Computed values

OH-terminated α-cristobalite SiO₂(101) with 4.9 single Si-OH groups per nm², band of the umbrella of CH3 bonded to N (4 modes per cell) at the reacting site after the step O-H* + HfCp(NMe2)3 → O-Hf(C5H5)(NMe2)2* + HNMe2, cell covering 1.6 square nanometres
functional: r²SCAN+rVV10
remark: such values missed their lab check in r2SCAN+rVV10; the product may have lower forms
min. harmonic freq. in the band: 1426 1/cm
ω_harm (highest mode of the band): 1459 1/cm

otherwise H-terminated Si(001)-2×1, band of the Si-H stretch of SiH2 bonded to C and Ge (2 modes per cell) at the reacting site after the step SiH3CH3(g) → SiH2CH3* + H* (at the two atoms of one dimer (bare Ge and bare Ge)), cell covering 2.4 square nanometres
functional: r²SCAN+rVV10
remark: the product may have lower forms
min. harmonic freq. in the band: 2178 1/cm
ω_harm (highest mode of the band): 2196 1/cm
harmonic wavenumber for polarization perpendicular to the surface: 2196 1/cm
ν̃_harm for in-plane polarised light: 2182 1/cm

Ge(100)-2×1 saturated with one OH and one H per dimer (OH groups aligned on one side of the row), band of the N-C stretch of CH3 bonded to N (mixed with the skeletal bend at Hf bonded to three N and O; N-C stretch of CH2 bonded to C and N; the higher in wavenumber of 2 such; 3 modes per cell) at the reacting site after the step O-H* + Hf(NEtMe)4 → O-Hf(NEtMe)3* + HNEtMe, cell covering 1.3 square nanometres
functional: r²SCAN+rVV10
remark: the product may have lower forms
min. harmonic freq. in the band: 1138 1/cm
ω_harm (highest mode of the band): 1173 1/cm
harmonic wavenumber for polarization perpendicular to the surface: 1156 1/cm
ν̃_harm for in-plane polarised light: 1148 1/cm

hydroxylated α-Al2O3(1-102), with 4.1 terminal OH and 4.1 bridging OH per nm², band of the bend of OH bonded to three Al (the higher in wavenumber of 2 such; 5 modes per cell), 1.2 nm² cell
functional: r²SCAN+rVV10
remark: such values missed their lab check in r2SCAN+rVV10
min. harmonic freq. in the band: 1239 1/cm
ω_harm (highest mode of the band): 1265 1/cm

β-Si3N4(0001) with 6.0 Cl and 6.0 NH per nm², band of the bend of NH bonded to two Si (mixed with the antisymmetric Si-N stretch of NH bonded to two Si; 9 modes per cell), cell covering 1.5 square nanometres
functional: r²SCAN+rVV10
remark: such values missed their lab check in r2SCAN+rVV10
min. harmonic freq. in the band: 1180 1/cm
ω_harm (highest mode of the band): 1206 1/cm
harmonic wavenumber for polarization perpendicular to the surface: 1206 1/cm
ν̃_harm for in-plane polarised light: 1186 1/cm

hydroxylated monoclinic HfO2(-111), with 2.3 terminal OH and 2.3 bridging OH per nm², band of the rock of CH3 bonded to N (the 3rd highest in wavenumber of 3 such; 2 modes per cell) at the reacting site after the step O-H* + SiMe2(NMe2)2 → O-SiMe2(NMe2)* + HNMe2, 1.3 nm² cell
functional: r²SCAN+rVV10
remark: such values missed their lab check in r2SCAN+rVV10; the product may have lower forms
min. harmonic freq. in the band: 1115 1/cm
ω_harm (highest mode of the band): 1122 1/cm